gaseous TiOI, name: iodooxotitanium
functional: ωB97M-V//ωB97X-D3(BJ)
remark: not checked against measurements; not a one-electron transition, so may not be a spectrum's first strong band; probably a little low, as the bonds to iodine come out too short
vertical electron affinity: 1.38 eV

monoclinic ZrO2 (P21/c), interstitial Ag
functional: r2SCAN meta-GGA
nearest-neighbor Ag-O distance (charge state -1): 2.14 Å

EtI adsorbed on bare β-Mo2N(001), undissociated, 0.69 molecules/nm²
functional: vdW-DF2
remark: the same calculation in r2SCAN+rVV10 missed its lab check; the surface is metastable, as it has a lower form; at best metastable, as a reacted form is lower in r2SCAN+rVV10
adsorption energy E_ads (negative = exothermic): -0.85 eV

gaseous Ir(hfac)(C2H4), name: (ethylene)(hexafluoroacetylacetonato)iridium
functional: ωB97X-D3(BJ)
shortest Ir–O bond length (central atom to ligand): 1.940 Å
longest Ir(center)–O(ligand) distance: 2.046 Å
center-to-ligand Ir-C separation: 2.087 Å
smallest C2H4-Ir-O angle: 92 degrees
largest C2H4-Ir-O angle: 175 degrees
θ_O-Ir-O: 93 degrees

C2H4 adsorbed on Si-terminated NbSi2(10-12)
functional: rev-vdW-DF2
remark: this method missed its lab check on binding energies
G_ads (harmonic), 10 Pa, 200 °C: 0.11 eV
G_ads (harmonic), 10 Pa, 300 °C: 0.37 eV
G_ads (harmonic), 10 Pa, 400 °C: 0.63 eV

diamond cubic silicon, Ta_Si, q = -1, S = 2/2, without phonon–carrier scattering, n_def = 1×10²⁰ cm⁻³
functional: HSE06 (partly with r2SCAN force constants) + T-matrix and Boltzmann transport
remark: the same calculation in r2SCAN missed its lab check on dopants that give free carriers; leaves out scattering by the defect's spin or reorientation; from a small supercell, whose images affect the defect strongly
lattice contribution to thermal conductivity at 300 K including boundary scattering with Lb = 20 nm: 12.5 W/(m·K)
lattice contribution to thermal conductivity at 300 K including boundary scattering with Lb = 100 nm: 22.5 W/(m·K)
lattice contribution to thermal conductivity at 300 K including boundary scattering with Lb = 1000 nm: 31.5 W/(m·K)

germanium (space group Fd-3m) substitutionally doped with gallium to 3.4×10²⁰ atoms/cm³ (0.781 atomic percent), periodic neutral impurities, r2SCAN lattice of the undoped host, spin-orbit coupling neglected, conduction band minimum taken at the L point
functional: LAK on r2SCAN geometries
remark: not checked against measurements
Fermi level position below the valence band maximum of the undoped host at the same hole concentration with a jellium background: 0.208 eV

GaAs (F-43m) at 6.25% Cd occupancy of the Ga site (1.4×10²¹ Cd atoms per cm³), regularly spaced neutral dopants, constrained to the pristine r2SCAN cell, no SO coupling
functional: LAK on r2SCAN geometries
remark: not checked against measurements
Fermi level position below the valence band maximum of the undoped host at the same hole concentration with a jellium background: 0.340 eV